Computed values

According to DFT-HSE06, cubic KIn6 in Pm-3m has a density of states within about 0.2 eV of the Fermi energy of 0.390 states/eV per atom, a stiffness matrix element C11 of 51.91 GPa, a stiffness matrix element C12 of 6.42 GPa and a stiffness matrix element C44 of -1.05 GPa.